{"compound": "(101)-oriented alpha-cristobalite SiO₂ with 4.9 Q3 Si-OH surface sites per nm²", "system": "band of the bend of OH bonded to Hf and Si (mixed with the Si-O stretch of OH bonded to Si; bend of OH bonded to Si; 2 modes per cell) at the reacting site before the step Hf-O-H* + Zr(NMe2)4 → Hf-O-Zr(NMe2)3* + HNMe2 (earlier: HfCl4 binds at O-H and loses Cl as HCl, then H2O replaces the grafted group's Cl with OH, releasing HCl (three times)), cell covering 1.6 square nanometres", "method": "r²SCAN+rVV10", "contribution of the assigned motion to the band [%]": 36}